DFT results

| compound | method | aluminum-chlorine distance in the activated complex (bond being broken) [Å] | magnitude of the TS imaginary frequency with the slab atoms held fixed [cm^-1] | transition-state net Bader charge of the adsorbate [e] | zero-point energy correction to the forward activation energy [eV] |
|---|---|---|---|---|---|
| AlHCl* → AlH* + Cl* on the Al-terminated Ni₂Al₃(101̄1) surface | rev-vdW-DF2 | 2.76 | 49 | -0.52 | -0.03 |
| the reaction Al(CH3)Cl2* → Al(CH3)Cl* + Cl* on Al-terminated NiAl(100) | rev-vdW-DF2 | 3.27 | 84 | -1.48 | -0.02 |